{"compound": "thermal ALD of Ru on Ru(10-11) from Ru(C6H6)(chd), then O2", "system": "doses: 10 Pa for 2 s then 100 Pa for 10 s, with 5 s purges, chd: 1,3-cyclohexadiene", "method": "a mean-field microkinetic model on rev-vdW-DF2 (worse than guessing on published processes)", "remark": "this model missed its lab check; the model has no sink for the precursor's carbon, so any that stays limits growth; saturation is unsure, as dense layers rebuild the surface; no growth of Ru, with solid RuO2 favoured; that may be false, as this functional puts deposition too far uphill", "net Ru GPC at 100 °C [atoms/nm²]": 0.00, "net Ru GPC at 200 °C [atoms/nm²]": 0.00}